* intermetallic Co4Ni15Zn (space group P4/mmm): r²SCAN formation enthalpy -0.02 eV/atom
* molybdenum gallium aluminum boride Mo16Ga5Al7B16 (space group Cmm2): r²SCAN formation enthalpy -0.36 eV/atom